First-principles data

| crystal | symmetry | case | theory | remark | result |
|---|---|---|---|---|---|
| tetragonal Al1 Cd1 Ir2 | P4/mmm | on the lattice of Ir2ZnAl | DFT-PBEsol | - | calculated E_gap 0.00 eV |
| MgRuO4 | Pnc2 | +0.8% biaxial strain in the (001) plane | SevenNet-0 (machine-learned potential) | - | cell volume per atom 11.2 Å^3/atom |
| tetragonal Fe1 Ga1 Mn1 | I4mm | - | HSE12s | doubtful | cell volume per atom 15.3 Å^3/atom |
| trigonal Cd1 Mg2 P2 | P3m1 | - | DFT-PBEsol | - | c13 35.55 GPa; c33 108.6 GPa; c44 28.44 GPa; ν_VRH 0.313; vL (polycrystal) 5.235 km s⁻¹; vt (polycrystal) 2.731 km s⁻¹ |
| NbNi3Si4 | R3 | - | MACE-MPA-0 (machine-learned potential) | - | bulk modulus K 165 GPa |
| orthorhombic Ir2 La2 Ni1 | Immm | +3% biaxial strain in the (001) plane | DFT-r2SCAN | - | lattice parameter a 4.406 Å; unit cell dimension b 5.845 Å; lattice parameter c 8.433 Å; ρ_calc 11.02 g/cm3; nearest-neighbor distance averaged over all atoms 2.728 Å; shortest Ni–X distance (X in the first shell) 2.611 Å |
| rhombohedral In1 N2 Sc1 | R3m | -1.5% biaxial strain in the (0001) plane | DFT-PBEsol | - | cell volume per atom 14.6 Å^3/atom |
| tetragonal Ni2 Pd1 Ru1 Si8 | P4/mmm | - | DFT-r2SCAN | - | ρ_calc 5.387 g/cm3; nearest-neighbor distance averaged over all atoms 2.366 Å; lattice parameter a 5.496 Å; lattice parameter c 5.608 Å; average of the 8 shortest interatomic distances from the Pd site 2.466 Å |